{"compound": "IrGaV6", "space_group": "Pm-3", "system": "superlattice period 1 + 1", "method": "MACE-MPA-0 (machine-learned potential)", "volume [Å³/atom]": 14}